Computed values

formula, symmetry, system, theory, remark, result
IrNiCuAg₄, "Cm, #8", -, MACE-MPA-0 (machine-learned potential), -, formation energy 0.3 eV per atom
Zr₈N₃O₂, "C2/m, #12", "Hf-for-Zr substitution (next to 2 N and 2 O), 1 of 16 replaced", HSE12s, -, density of states within about 0.4 eV of the Fermi level 0.386 states/eV per atom
LiAgAl₂Se₄, "I4̄, #82", "neutral vacancy on the Al sublattice (site 2 of 2), 32-site supercell", r²SCAN, -, net spin moment of the cell 3 μB; largest spin moment on one atom 0.330 μB
MnPt₁₂In₃, "P4/mmm, #123", "neutral vacancy on the In sublattice (site 1 of 2), pure-element reservoirs, 32-atom supercell", GGA-PBEsol, -, formation energy 2.9 eV
PtSeTe, P3m1, "neutral Se vacancy (site 4 of 5), 45-atom cell, from the pure elements", PET-OMat-S (machine-learned potential), doubtful: it includes the strain energy of another functional's geometry, formation energy 1.4 eV
LiInF₃, "P1̄, #2", -, HISS+SOC, -, computed band gap 5.4 eV
SrCuBiS₃, "Cmcm, #63", "neutral vacancy on the S sublattice (6-fold site), pure-element reservoirs, 36-atom supercell", r2SCAN+rVV10, -, formation energy 2.9 eV
NiAs-type PtSn, -, -, HSE, -, density of states within about 0.4 eV of the Fermi level 0.317 states/eV per atom
Cd₂ZnTe₃, "Cc, #9", "S-for-Te substitution (site 2 of 3), 1 of 18 replaced", DD-PBE0, -, computed widest gap near the Fermi level 1.576 eV; computed gap between filled and empty levels 1.576 eV
Cs₂K₂HgAs₂, "R3̄m, #166", "neutral Cs antisite on the K site, pure-element reservoirs, 28-atom supercell", r²SCAN, -, formation energy 0.0 eV
TiCoAl, "Cmcm, #63", "(110) facet, slab thickness = 10.9 Å", MS-PBEl, doubtful: it includes the strain energy of another functional's geometry, surface energy 2.4 J/m²
Ag3InTiSe4, P-43m, -, HSE, -, volume 29 Å³ per atom
Hg₂SeTe, "I4̄2d, #122", "(110) facet, slab thickness = 6.7 Å", r²SCAN, -, surface energy 0.2 J/m²
In₄GaAs₃Sb₂, "Cm, #8", "neutral vacancy on the In sublattice (site 2 of 4), 30-site supercell", r²SCAN, -, mean outward shift of the defect site's first shell of neighbours -0.310 Å; largest shift of a host atom 0.548 Å
In2S3, I41/amd, "Ge substituting for In (site 1 of 3), 1 in 16", r²SCAN, -, lattice constant a 7.652 Å; lattice constant c 32.62 Å; mean distance from the doped site to its 6 nearest neighbours 2.560 Å; change in volume per atom -0.736 %
dicalcium aluminate (Ca₂Al₂O₅), "Ima2, #46", "Nb-for-Ca substitution, 1 of 8 replaced", DD-r2SCANH, -, computed gap between filled and empty levels 3.604 eV; net spin moment of the cell 3 μB; largest spin moment on one atom 2.157 μB
Sr₂Rh₂GeSi, "P4mm, #99", "neutral Si self-interstitial, pure-element reservoirs, 24-atom supercell", HSE, doubtful: it includes the strain energy of another functional's geometry, formation energy -0.1 eV
Sr₂AuGa₄Ge₃, "P4̄m2, #115", "Cd-for-Au substitution, 1 of 4 replaced", GGA-PBEsol, -, substitution energy 0.8 eV
Sc₄P₃Te, "P6₃/mmc, #194", "neutral Te self-interstitial, 48-site supercell", HSE, -, density of states within about 0.4 eV of the Fermi level 0.239 states/eV per atom
Ga₄Al₃P₂As₅, "Cm, #8", "neutral vacancy on the As sublattice (site 5 of 5), 42-site supercell", r²SCAN, -, net spin moment of the cell 1 μB; largest spin moment on one atom 0.171 μB
ilmenite-type magnesium metagermanate, -, "P-for-O substitution, 1 of 24 replaced", r2SCAN+D3(BJ), -, net spin moment of the cell 1 μB; largest spin moment on one atom 0.417 μB
La₃Ni₄In₂, "C2/m, #12", -, PET-OMat-S (machine-learned potential), -, formation energy -0.4 eV per atom
BaLaCuS₃, "P2₁/m, #11", "(010) facet, slab thickness = 4.1 Å", r²SCAN, -, ionization potential 4.2 eV
Ag₃AuIn₈, "P422, #89", -, HSE, -, formation energy -0.1 eV per atom
MnFe₃Co₂, "Cmmm, #65", "(100) facet, slab thickness = 7.9 Å", HSEsol, -, work function 4.4 eV
CaHOF, Pmn21, "(010) surface, 11.1 Å film", r²SCAN, -, surface energy 0.5 J/m²
CaMnSb₂, "P4/nmm, #129", "(100) facet, slab thickness = 8.6 Å", HSE, not the ground state, net magnetic moment 1.0 μB per atom
Sn₂SiGe₂, "C2/m, #12", "(110) facet, slab thickness = 9.7 Å", TM, -, work function 4.3 eV
ScZr₃Ru₄, "R3̄m, #166", -, HSE, -, density of states within about 0.2 eV of the Fermi level 0.212 states/eV per atom
PbBrI, Pnma, "(001) surface, 10.6 Å film", HSEsol, -, computed smallest direct gap 3.137 eV
BaSr₂Zn, "P4mm, #99", -, r²SCAN, -, density of states within about 0.2 eV of the Fermi level 1.040 states/eV per atom
SrIr₂In₂, "Fmmm, #69", -, LDA, -, volume 22 Å³ per atom